Simulation summary

When 3C-SiC (F-43m) with Al on 6.25% of the C sites (3.0×10²¹ cm⁻³) (periodic array of neutral dopants, at the undoped r2SCAN lattice, no spin-orbit coupling) is calculated with r2SCAN meta-GGA (remark: not checked against measurements; its carriers are neither clearly free nor bound; the valence band edge is ill-defined), the calculated mean energy of the second-lowest majority-spin impurity band in the gap (above the valence band edge) is 1.05 eV, the calculated bottom of the second-lowest majority-spin impurity band in the gap (above the valence band edge) is 0.69 eV, the calculated top of the second-lowest majority-spin impurity band in the gap (above the valence band edge) is 1.39 eV, the filling of the second-lowest majority-spin impurity band in the gap is 97 %, the share on Al of the second-lowest majority-spin impurity band in the gap is 20 % and the percentage of the second-lowest-energy majority-spin dopant-induced gap band residing on atoms next to aluminum is 29 %.